First-principles data

Q: What does PBEsol give for ScSbO4 in I-4?
A: The computed smallest direct gap is 3.553 eV.